First-principles data

hybrid DFT (HSE06) predicts that TlBiSe2 (R-3m) has a density-of-states mass of the holes in HSE06 of 0.16 mₑ, a density-of-states mass of the electrons in HSE06 of 0.12 mₑ, a complexity factor of the holes in HSE06 of 0.8, a hole mass in HSE06, in the lightest direction of 0.18 mₑ, a hole mass in HSE06, in the heaviest direction of 0.19 mₑ and a least vertical distance from the holes' band to the next, near its edge, in HSE06 of 0.78 eV.
r²SCAN+rVV10 predicts that Pb15TiO17 (Pmm2, #25) has a net moment of 0.00 μB per atom.